Calculated properties

[hybrid DFT (HSE06)] K2Ba(NO2)4 in C2/m: theoretical E_g (direct) = 4.16 eV, theoretical band gap including spin-orbit coupling = 4.16 eV
[DFT (r2SCAN)] La2Fe3Al9 in #15: magnetization = 0.074 T, degree of spin polarisation at the Fermi energy = -27 %
[r2SCAN+rVV10] Ca2Y4Sb3N2 in #139: electric field gradient (EFG) V_zz at nitrogen nuclei = 1.25 ×10²¹ V/m², EFG asymmetry parameter η at the N site = 0.00, magnitude of C_Q(N) = 0.620 MHz, position of the highest-frequency peak in the nitrogen NQR spectrum = 0.465 MHz
[r2SCAN+rVV10] K2InNpBr8 in #10: magnitude of the Np spin magnetic moment with spin-orbit coupling = 3.60 μ_B, total spin mag. moment incl. SO coupling = 3.88 μB per formula unit